Relaxed structures from a DFT study of F on C's site at the Si core of the Frank partial of vacancy type in SiC (P63mc)

They can include metastable forms and reference structures, such as a clean host or a free molecule. Learned potentials proposed many of the starting structures, and made any amorphous part.

The defect in the perfect supercell (C383FSi384, net moment 1 μB), relaxed in r2SCAN:
768
Lattice="15.992 -20.1532 0 15.992 20.1532 0 0 0 12.3107" pbc="T T T"
C 16.007 -18.23 0.008
Si 15.995 -15.107 0.001
C 10.662 -13.226 0.005
C 15.992 -13.22 0.003
Si 14.215 -12.591 0.004
C 8.885 -10.702 -0.001
C 14.215 -10.697 0.002
C 19.547 -10.697 0
Si 10.661 -10.077 0
Si 15.992 -10.073 0.002
Si 21.324 -10.075 0
C 15.992 -8.186 0
C 21.324 -8.187 0.001
Si 17.77 -7.556 0.001
Si 23.101 -7.557 0.002
C 17.77 -5.661 0.001
C 23.101 -5.662 0.005
Si 15.992 -5.038 0
Si 21.324 -5.039 0.004
Si 26.658 -5.039 0.006
C 21.324 -3.15 0.005
C 15.992 -3.15 -0.001
C 26.661 -3.15 0.012
Si 19.547 -2.519 0.003
Si 24.883 -2.519 0.009
C 19.546 -0.625 0.002
C 24.886 -0.624 0.012
Si 21.323 -0.002 0.006
Si 26.666 0 0.018
C 15.991 1.886 -0.001
C 21.323 1.887 0.006
C 26.658 1.889 0.015
Si 17.768 2.517 0.002
Si 23.099 2.518 0.009
Si 28.434 2.522 0.017
C 17.768 4.411 0.001
C 23.099 4.412 0.007
C 28.432 4.416 0.01
Si 15.991 5.034 -0.001
Si 21.322 5.035 0.004
Si 26.654 5.039 0.009
C 21.323 6.923 0.001
Si 19.546 7.552 -0.001
Si 24.877 7.557 0.003
C 8.885 9.452 -0.001
Si 10.662 10.075 0
C 10.663 11.964 0.002
Si 12.441 12.594 0.001
C 12.443 14.491 0.004
Si 14.248 17.643 0.013
C 30.339 -0.613 0.064
Si 2.606 0.039 1.306
Si 15.1 -17.629 1.547
C 15.107 -15.735 1.545
Si 13.328 -15.112 1.548
Si 18.66 -15.109 1.534
C 13.327 -13.224 1.544
C 18.658 -13.221 1.539
Si 11.55 -12.594 1.543
Si 16.881 -12.59 1.541
C 11.55 -10.7 1.54
C 16.881 -10.697 1.54
C 22.212 -10.699 1.538
Si 7.996 -10.079 1.538
Si 13.326 -10.074 1.54
Si 18.658 -10.074 1.539
C 7.997 -8.191 1.535
C 13.327 -8.186 1.538
C 18.658 -8.186 1.54
C 23.99 -8.188 1.54
Si 9.773 -7.558 1.536
Si 15.104 -7.555 1.539
Si 20.436 -7.556 1.54
Si 25.767 -7.558 1.541
C 9.774 -5.663 1.534
C 15.104 -5.661 1.538
C 20.435 -5.662 1.542
C 25.768 -5.662 1.544
Si 7.997 -5.041 1.53
Si 13.327 -5.038 1.536
Si 18.658 -5.038 1.54
Si 23.991 -5.039 1.544
C 2.726 -3.214 1.505
C 7.995 -3.152 1.526
C 13.326 -3.15 1.535
C 18.658 -3.15 1.541
C 23.991 -3.15 1.546
C 29.333 -3.14 1.549
Si 6.216 -2.523 1.519
Si 11.549 -2.52 1.532
Si 16.881 -2.519 1.538
Si 22.213 -2.519 1.544
Si 27.552 -2.516 1.548
C 6.21 -0.627 1.515
C 11.548 -0.625 1.531
C 16.881 -0.625 1.538
C 22.213 -0.625 1.544
Si 7.989 -0.002 1.526
Si 13.325 -0.002 1.534
Si 18.657 -0.002 1.541
Si 23.99 -0.001 1.547
C 2.663 1.922 1.521
C 7.992 1.887 1.528
C 13.325 1.886 1.535
C 18.657 1.886 1.541
C 23.989 1.888 1.548
Si 4.439 2.526 1.526
Si 9.769 2.517 1.532
Si 15.102 2.517 1.538
Si 20.434 2.517 1.544
C 4.446 4.422 1.53
C 9.771 4.412 1.534
C 15.102 4.411 1.538
C 20.434 4.411 1.542
C 25.766 4.414 1.548
Si 7.994 5.037 1.534
Si 13.325 5.035 1.536
Si 18.657 5.034 1.54
Si 23.988 5.037 1.545
C 7.995 6.926 1.536
C 13.326 6.923 1.537
C 18.657 6.922 1.538
C 23.989 6.924 1.542
Si 6.219 7.559 1.536
Si 11.549 7.555 1.537
Si 16.88 7.552 1.537
Si 22.211 7.554 1.54
C 11.55 9.45 1.538
C 16.881 9.446 1.536
C 22.212 9.447 1.537
Si 7.997 10.076 1.538
Si 13.327 10.072 1.538
Si 18.659 10.068 1.536
C 13.327 11.96 1.539
C 18.662 11.954 1.533
Si 15.105 12.587 1.535
Si 20.445 12.578 1.531
C 15.105 14.481 1.531
C 20.454 14.461 1.525
Si 13.334 15.116 1.542
Si 18.677 15.07 1.52
Si 16.925 17.376 1.485
C 27.561 -0.621 1.553
Si 29.346 0.008 1.566
C 29.322 1.894 1.559
Si 25.766 2.52 1.551
F 16.397 19.567 2.125
Si 3.537 -2.514 3.042
C 3.443 -0.618 2.975
Si 5.272 -0.003 3.026
C 15.962 -18.233 3.127
Si 17.767 -17.633 3.073
C 17.764 -15.738 3.072
Si 15.99 -15.107 3.082
C 10.661 -13.225 3.083
C 15.991 -13.221 3.082
C 21.322 -13.224 3.075
Si 14.214 -12.59 3.082
Si 19.546 -12.592 3.077
C 8.885 -10.702 3.077
C 14.215 -10.697 3.079
C 19.547 -10.698 3.078
Si 10.661 -10.076 3.078
Si 15.992 -10.073 3.079
Si 21.324 -10.075 3.078
C 10.662 -8.188 3.075
C 15.993 -8.186 3.078
C 21.324 -8.187 3.079
Si 7.108 -7.559 3.073
Si 12.438 -7.556 3.076
Si 17.77 -7.555 3.078
Si 23.101 -7.557 3.08
C 7.107 -5.663 3.07
C 12.438 -5.662 3.075
C 17.77 -5.661 3.079
C 23.102 -5.662 3.082
Si 5.328 -5.042 3.063
Si 10.661 -5.039 3.072
Si 15.993 -5.038 3.077
Si 21.325 -5.039 3.081
Si 26.657 -5.038 3.083
C 10.66 -3.15 3.07
C 21.325 -3.15 3.082
C 5.321 -3.148 3.058
C 15.993 -3.15 3.077
C 26.658 -3.148 3.086
Si 8.881 -2.52 3.065
Si 14.215 -2.519 3.074
Si 19.547 -2.519 3.08
Si 24.879 -2.519 3.085
C 8.879 -0.626 3.063
C 14.215 -0.625 3.073
C 19.547 -0.625 3.08
C 24.878 -0.624 3.086
Si 10.657 -0.002 3.068
Si 15.992 -0.002 3.076
Si 21.323 -0.002 3.083
Si 26.653 0 3.092
C 5.316 1.886 3.062
C 10.658 1.886 3.07
C 15.991 1.886 3.077
C 21.323 1.886 3.083
C 26.653 1.889 3.093
Si 7.098 2.514 3.066
Si 12.436 2.517 3.073
Si 17.768 2.517 3.079
Si 23.1 2.518 3.086
Si 28.426 2.525 3.097
C 7.104 4.411 3.071
C 12.436 4.412 3.075
C 17.768 4.411 3.079
C 23.1 4.412 3.084
C 28.43 4.419 3.089
Si 5.33 5.04 3.071
Si 10.659 5.035 3.073
Si 15.991 5.034 3.077
Si 21.323 5.035 3.081
Si 26.652 5.04 3.087
C 10.66 6.924 3.075
C 15.992 6.922 3.076
C 21.323 6.923 3.079
Si 8.884 7.557 3.075
Si 14.215 7.554 3.076
Si 19.546 7.552 3.077
Si 24.876 7.557 3.08
C 14.215 9.448 3.076
C 19.547 9.446 3.075
C 8.885 9.452 3.077
Si 10.662 10.075 3.077
Si 15.993 10.07 3.075
Si 21.324 10.069 3.076
C 10.663 11.964 3.079
C 15.993 11.958 3.074
C 21.326 11.956 3.075
Si 12.44 12.594 3.078
Si 17.771 12.586 3.072
C 12.442 14.491 3.08
C 17.773 14.48 3.067
Si 15.994 15.103 3.07
C 15.991 16.999 3.073
Si 14.209 17.64 3.101
C 30.102 -0.609 3.182
Si 31.764 0.114 3.42
C 15.095 -15.713 4.632
Si 13.317 -15.102 4.63
Si 18.655 -15.113 4.612
C 13.323 -13.218 4.623
C 18.656 -13.224 4.615
Si 11.547 -12.591 4.621
Si 16.881 -12.59 4.619
C 11.549 -10.698 4.617
C 16.881 -10.697 4.618
C 22.212 -10.7 4.616
Si 7.996 -10.078 4.615
Si 13.326 -10.074 4.618
Si 18.658 -10.074 4.617
C 7.997 -8.189 4.612
C 13.327 -8.186 4.616
C 18.658 -8.186 4.617
C 23.989 -8.188 4.618
Si 9.773 -7.557 4.613
Si 15.104 -7.555 4.616
Si 20.436 -7.556 4.618
Si 25.767 -7.558 4.618
C 9.772 -5.662 4.611
C 15.104 -5.661 4.616
C 20.436 -5.661 4.62
C 25.767 -5.662 4.621
Si 7.994 -5.038 4.607
Si 13.327 -5.038 4.614
Si 18.659 -5.038 4.618
Si 23.99 -5.039 4.621
C 29.316 -3.153 4.632
C 2.655 -3.143 4.594
C 7.99 -3.149 4.603
C 13.326 -3.15 4.612
C 18.659 -3.15 4.618
C 23.991 -3.149 4.624
Si 6.209 -2.519 4.594
Si 11.549 -2.519 4.608
Si 16.881 -2.519 4.616
Si 22.213 -2.519 4.622
Si 27.535 -2.522 4.634
C 6.186 -0.624 4.575
C 11.548 -0.625 4.606
C 16.881 -0.625 4.615
C 22.211 -0.625 4.622
Si 2.635 0.006 4.575
Si 7.977 -0.003 4.592
Si 13.325 -0.002 4.611
Si 18.658 -0.002 4.618
Si 23.987 -0.001 4.627
C 2.654 1.892 4.608
C 7.988 1.886 4.604
C 13.325 1.886 4.612
C 18.658 1.886 4.619
C 23.988 1.887 4.627
Si 4.435 2.519 4.604
Si 9.767 2.516 4.608
Si 15.102 2.517 4.615
Si 20.434 2.517 4.621
Si 25.762 2.52 4.632
C 4.438 4.415 4.609
C 9.77 4.412 4.611
C 15.102 4.411 4.615
C 20.434 4.411 4.62
C 25.765 4.414 4.627
Si 7.994 5.036 4.61
Si 13.325 5.035 4.614
Si 18.657 5.034 4.618
Si 23.987 5.037 4.623
C 7.995 6.925 4.613
C 13.326 6.923 4.614
C 18.657 6.922 4.616
C 23.988 6.925 4.62
Si 6.219 7.559 4.614
Si 11.549 7.555 4.614
Si 16.881 7.553 4.615
Si 22.211 7.554 4.618
C 11.55 9.45 4.616
C 16.881 9.447 4.614
C 22.213 9.448 4.615
Si 7.997 10.076 4.616
Si 13.327 10.072 4.615
Si 18.658 10.07 4.613
C 13.326 11.961 4.616
C 18.659 11.958 4.611
Si 15.104 12.589 4.614
Si 20.434 12.593 4.609
C 15.103 14.482 4.613
C 20.432 14.49 4.604
Si 13.327 15.11 4.622
Si 18.655 15.114 4.602
Si 16.867 17.637 4.617
Si 15.076 -17.588 4.665
C 0.854 -0.612 4.703
C 27.493 -0.626 4.658
Si 29.237 0.01 4.694
C 29.299 1.901 4.652
Si 7.108 -7.558 6.15
C 7.107 -5.664 6.146
Si 5.329 -5.04 6.143
Si 10.661 -5.038 6.149
C 5.327 -3.151 6.137
C 10.66 -3.15 6.146
Si 3.55 -2.518 6.131
Si 8.881 -2.519 6.141
C 3.542 -0.623 6.111
C 8.876 -0.625 6.132
C 14.215 -0.625 6.15
Si 5.321 -0.001 6.126
Si 10.656 -0.002 6.141
C 5.325 1.888 6.141
C 10.658 1.886 6.146
Si 7.103 2.518 6.144
Si 12.436 2.517 6.15
C 7.105 4.413 6.149
Si 5.329 5.038 6.149
C 21.323 11.962 6.149
Si 17.77 12.591 6.148
C 17.768 14.488 6.144
Si 15.99 15.108 6.15
C 15.98 -18.253 6.18
Si 17.763 -17.629 6.154
C 17.765 -15.734 6.153
Si 15.991 -15.101 6.167
C 10.659 -13.224 6.161
C 15.992 -13.217 6.161
C 21.322 -13.226 6.152
Si 14.214 -12.589 6.161
Si 19.546 -12.593 6.154
C 8.885 -10.701 6.154
C 14.215 -10.696 6.157
C 19.546 -10.699 6.155
Si 10.661 -10.075 6.156
Si 15.993 -10.073 6.157
Si 21.324 -10.076 6.155
C 10.662 -8.187 6.153
C 15.993 -8.185 6.155
C 21.324 -8.187 6.156
Si 12.438 -7.556 6.154
Si 17.77 -7.555 6.156
Si 23.101 -7.557 6.157
C 12.438 -5.661 6.152
C 17.77 -5.661 6.156
C 23.102 -5.662 6.16
Si 15.993 -5.038 6.155
Si 21.325 -5.038 6.159
Si 26.654 -5.041 6.163
C 26.652 -3.153 6.171
C 15.993 -3.15 6.154
C 21.325 -3.15 6.161
Si 14.215 -2.519 6.151
Si 19.547 -2.519 6.158
Si 24.874 -2.52 6.168
C 19.547 -0.625 6.158
C 24.861 -0.626 6.176
C 30.187 -0.62 6.197
Si 15.992 -0.002 6.153
Si 21.324 -0.002 6.162
Si 26.627 0.001 6.19
Si 31.966 0.009 6.228
C 15.991 1.886 6.154
C 21.323 1.886 6.162
C 26.644 1.89 6.177
Si 17.768 2.517 6.157
Si 23.099 2.517 6.166
Si 28.416 2.531 6.186
C 12.437 4.412 6.152
C 17.768 4.411 6.156
C 23.1 4.412 6.162
C 28.425 4.423 6.171
Si 10.66 5.035 6.15
Si 15.991 5.034 6.154
Si 21.322 5.035 6.159
Si 26.648 5.042 6.167
C 10.661 6.924 6.152
C 15.992 6.922 6.153
C 21.323 6.923 6.156
Si 8.884 7.556 6.152
Si 14.215 7.554 6.153
Si 19.546 7.553 6.154
Si 24.875 7.558 6.158
C 14.215 9.449 6.154
C 19.547 9.447 6.152
C 8.885 9.451 6.154
Si 10.662 10.074 6.155
Si 15.993 10.07 6.152
Si 21.323 10.073 6.152
C 10.662 11.963 6.157
C 15.993 11.958 6.151
Si 12.439 12.592 6.157
C 12.438 14.487 6.16
C 15.985 16.999 6.152
Si 14.209 17.633 6.172
Si 15.097 -17.621 7.718
C 15.1 -15.729 7.704
Si 13.323 -15.108 7.708
Si 18.657 -15.111 7.691
C 13.326 -13.221 7.701
C 18.658 -13.223 7.693
Si 11.549 -12.592 7.699
Si 16.882 -12.588 7.698
C 11.55 -10.699 7.695
C 16.882 -10.695 7.696
C 22.212 -10.7 7.693
Si 7.996 -10.078 7.692
Si 13.327 -10.074 7.696
Si 18.659 -10.073 7.694
C 7.997 -8.19 7.689
C 13.327 -8.186 7.693
C 18.659 -8.186 7.695
C 23.989 -8.188 7.696
Si 9.773 -7.557 7.691
Si 15.104 -7.555 7.694
Si 20.436 -7.556 7.695
Si 25.766 -7.558 7.697
C 9.774 -5.663 7.688
C 15.104 -5.661 7.693
C 20.436 -5.661 7.697
C 25.766 -5.663 7.702
Si 7.997 -5.04 7.685
Si 13.327 -5.038 7.691
Si 18.659 -5.038 7.696
Si 23.99 -5.039 7.701
C 2.666 -3.152 7.674
C 7.997 -3.152 7.68
C 23.99 -3.151 7.706
C 29.318 -3.153 7.708
C 13.327 -3.15 7.689
C 18.659 -3.15 7.696
Si 6.22 -2.521 7.673
Si 11.55 -2.519 7.685
Si 16.881 -2.519 7.694
Si 22.212 -2.52 7.702
Si 27.542 -2.52 7.71
C 0.892 -0.628 7.71
C 6.222 -0.625 7.662
C 11.549 -0.625 7.681
C 16.881 -0.625 7.693
C 22.21 -0.625 7.706
C 27.536 -0.624 7.72
Si 2.668 -0.001 7.664
Si 7.997 -0.002 7.674
Si 13.325 -0.002 7.687
Si 18.657 -0.002 7.697
Si 23.985 -0.001 7.714
Si 29.308 0.003 7.735
C 2.663 1.889 7.684
C 7.995 1.887 7.681
C 13.325 1.886 7.689
C 18.657 1.886 7.696
C 23.986 1.887 7.709
C 29.314 1.893 7.719
Si 4.442 2.52 7.682
Si 9.771 2.518 7.686
Si 15.102 2.517 7.692
Si 20.434 2.517 7.7
Si 25.761 2.521 7.715
C 4.441 4.415 7.687
C 9.772 4.413 7.689
C 15.102 4.411 7.692
C 20.434 4.411 7.698
C 25.763 4.415 7.707
Si 7.995 5.037 7.688
Si 13.326 5.035 7.691
Si 18.657 5.034 7.695
Si 23.986 5.037 7.702
C 7.996 6.926 7.69
C 13.326 6.923 7.691
C 18.657 6.921 7.693
C 23.988 6.925 7.697
Si 6.22 7.558 7.691
Si 11.549 7.555 7.691
Si 16.881 7.552 7.692
Si 22.211 7.555 7.695
C 11.55 9.45 7.693
C 16.882 9.445 7.69
C 22.212 9.449 7.691
Si 7.997 10.076 7.693
Si 13.327 10.072 7.693
Si 18.658 10.07 7.69
C 13.327 11.96 7.695
C 18.659 11.959 7.686
Si 15.104 12.588 7.69
Si 20.435 12.592 7.687
C 15.103 14.482 7.688
C 20.435 14.487 7.683
Si 13.327 15.11 7.699
Si 18.658 15.11 7.681
Si 16.88 17.628 7.688
C 15.994 -18.261 9.245
Si 17.772 -17.63 9.228
C 17.769 -15.734 9.229
Si 15.993 -15.106 9.238
C 10.661 -13.226 9.238
C 15.993 -13.219 9.236
C 21.323 -13.225 9.229
Si 14.216 -12.59 9.238
Si 19.548 -12.59 9.23
C 8.885 -10.702 9.232
C 14.216 -10.697 9.235
C 19.547 -10.697 9.232
Si 10.662 -10.076 9.233
Si 15.993 -10.073 9.235
Si 21.324 -10.075 9.232
C 10.662 -8.188 9.23
C 15.993 -8.185 9.233
C 21.324 -8.187 9.234
Si 7.109 -7.561 9.227
Si 12.439 -7.556 9.231
Si 17.77 -7.555 9.234
Si 23.101 -7.557 9.235
C 7.111 -5.666 9.224
C 12.44 -5.662 9.23
C 17.77 -5.661 9.234
C 23.101 -5.663 9.239
Si 5.334 -5.044 9.221
Si 10.663 -5.039 9.227
Si 15.993 -5.038 9.232
Si 21.324 -5.039 9.237
Si 26.656 -5.039 9.241
C 5.337 -3.154 9.214
C 10.664 -3.151 9.224
C 21.324 -3.15 9.239
C 15.992 -3.15 9.232
C 26.658 -3.149 9.249
Si 3.562 -2.524 9.208
Si 8.888 -2.52 9.218
Si 14.215 -2.519 9.229
Si 19.547 -2.519 9.236
Si 24.881 -2.519 9.246
C 3.576 -0.628 9.181
C 8.891 -0.625 9.212
C 14.214 -0.625 9.228
C 19.545 -0.625 9.237
Si 0.006 0.001 9.232
Si 5.345 -0.002 9.203
Si 10.664 -0.001 9.22
Si 15.991 -0.002 9.231
Si 21.322 -0.002 9.242
C 5.334 1.888 9.218
C 10.661 1.887 9.225
C 15.991 1.886 9.232
C 21.322 1.887 9.24
Si 7.109 2.519 9.222
Si 12.437 2.518 9.228
Si 17.768 2.517 9.234
Si 23.098 2.519 9.245
C 7.108 4.415 9.226
C 12.438 4.412 9.229
C 17.768 4.411 9.234
C 23.099 4.413 9.241
C 28.43 4.416 9.247
Si 5.332 5.04 9.226
Si 10.661 5.036 9.228
Si 15.991 5.034 9.232
Si 21.322 5.035 9.237
Si 26.653 5.039 9.244
C 10.661 6.925 9.23
C 15.992 6.922 9.231
C 21.323 6.923 9.234
Si 8.884 7.557 9.23
Si 14.214 7.553 9.231
Si 19.546 7.552 9.232
Si 24.876 7.557 9.236
C 14.215 9.447 9.231
C 19.547 9.446 9.228
C 8.885 9.452 9.232
Si 10.662 10.074 9.232
Si 15.993 10.067 9.229
Si 21.324 10.071 9.229
C 10.662 11.963 9.235
C 15.994 11.953 9.226
C 21.325 11.959 9.225
Si 12.439 12.593 9.235
Si 17.771 12.586 9.225
C 12.44 14.489 9.239
C 17.771 14.481 9.22
Si 15.993 15.101 9.224
C 15.995 16.988 9.22
Si 14.223 17.631 9.245
C 24.885 -0.624 9.252
C 30.218 -0.625 9.259
Si 26.666 -0.001 9.264
C 26.655 1.888 9.254
Si 28.431 2.52 9.258
C 2.676 -3.165 10.748
C 0.932 -0.645 10.701
C 6.242 -0.627 10.738
Si 2.698 -0.009 10.714
Si 16.895 17.621 10.745
Si 15.108 -17.624 10.786
C 15.104 -15.729 10.775
Si 13.328 -15.11 10.781
Si 18.661 -15.104 10.764
C 13.327 -13.222 10.777
C 18.66 -13.218 10.768
Si 11.55 -12.593 10.776
Si 16.882 -12.589 10.774
C 11.55 -10.699 10.773
C 16.881 -10.696 10.773
C 22.212 -10.699 10.771
Si 7.997 -10.08 10.77
Si 13.327 -10.074 10.773
Si 18.659 -10.074 10.772
C 7.999 -8.192 10.766
C 13.327 -8.187 10.771
C 18.658 -8.186 10.772
C 23.99 -8.188 10.774
Si 9.774 -7.559 10.768
Si 15.104 -7.555 10.772
Si 20.436 -7.556 10.773
Si 25.767 -7.558 10.774
C 9.777 -5.665 10.765
C 15.104 -5.661 10.771
C 20.435 -5.662 10.775
C 25.767 -5.663 10.778
Si 8.001 -5.042 10.762
Si 13.327 -5.038 10.769
Si 18.658 -5.038 10.774
Si 23.99 -5.039 10.778
C 8.004 -3.154 10.757
C 13.327 -3.15 10.768
C 18.658 -3.15 10.774
C 23.991 -3.151 10.782
C 29.333 -3.147 10.788
Si 6.23 -2.523 10.751
Si 11.55 -2.52 10.764
Si 16.881 -2.519 10.771
Si 22.213 -2.52 10.779
Si 27.556 -2.519 10.788
C 11.549 -0.625 10.763
C 16.88 -0.625 10.771
C 22.214 -0.625 10.78
C 27.578 -0.623 10.805
Si 8.007 -0.001 10.751
Si 13.325 -0.002 10.767
Si 18.656 -0.002 10.774
Si 23.991 -0.001 10.786
Si 29.377 -0.001 10.823
C 2.671 1.889 10.759
C 7.998 1.888 10.76
C 13.325 1.887 10.768
C 18.656 1.886 10.774
C 23.989 1.888 10.784
C 29.33 1.889 10.796
Si 4.446 2.522 10.758
Si 9.773 2.519 10.764
Si 15.102 2.517 10.77
Si 20.433 2.517 10.777
Si 25.765 2.52 10.788
C 4.444 4.418 10.764
C 9.773 4.413 10.767
C 15.102 4.411 10.771
C 20.434 4.411 10.776
C 25.765 4.414 10.783
Si 7.997 5.038 10.766
Si 13.325 5.035 10.769
Si 18.657 5.034 10.773
Si 23.988 5.037 10.779
C 7.996 6.927 10.768
C 13.326 6.923 10.77
C 18.657 6.922 10.771
C 23.989 6.925 10.775
Si 6.22 7.56 10.768
Si 11.549 7.554 10.769
Si 16.88 7.552 10.77
Si 22.212 7.553 10.772
C 11.549 9.449 10.771
C 16.881 9.445 10.769
C 22.213 9.447 10.768
Si 7.997 10.076 10.771
Si 13.325 10.07 10.771
Si 18.659 10.067 10.767
C 13.325 11.957 10.772
C 18.661 11.952 10.762
Si 15.102 12.58 10.762
Si 20.438 12.586 10.764
C 15.101 14.465 10.755
C 20.44 14.48 10.759
Si 13.334 15.112 10.777
Si 18.664 15.1 10.756
C 3.617 -0.646 12.217
Si 17.777 -17.603 12.3
C 17.774 -15.716 12.3
C 21.324 -13.223 12.307
Si 19.547 -12.591 12.309
C 10.662 -8.189 12.308
Si 7.111 -7.563 12.304
Si 12.438 -7.556 12.309
C 7.115 -5.67 12.3
C 12.439 -5.662 12.308
Si 5.34 -5.052 12.297
Si 10.662 -5.04 12.305
C 5.346 -3.165 12.287
C 10.662 -3.151 12.303
Si 3.577 -2.532 12.275
Si 8.885 -2.521 12.299
Si 14.215 -2.519 12.307
C 8.883 -0.625 12.298
C 14.214 -0.625 12.306
Si 0.223 0.048 12.267
Si 5.357 -0.002 12.273
Si 10.66 -0.002 12.302
Si 15.991 -0.002 12.309
C 5.332 1.889 12.296
C 10.66 1.887 12.304
Si 7.107 2.52 12.299
Si 12.437 2.517 12.307
C 7.108 4.415 12.303
C 12.437 4.412 12.308
Si 5.332 5.042 12.303
Si 10.66 5.036 12.307
C 10.661 6.924 12.308
C 15.991 6.922 12.309
Si 8.884 7.557 12.308
Si 14.214 7.553 12.309
C 14.215 9.447 12.309
C 19.547 9.445 12.307
Si 15.992 10.068 12.308
Si 21.325 10.068 12.306
C 15.993 11.955 12.305
C 21.328 11.953 12.301
Si 17.773 12.578 12.3
C 17.777 14.466 12.292
Si 15.995 15.076 12.291
C 15.991 16.951 12.258
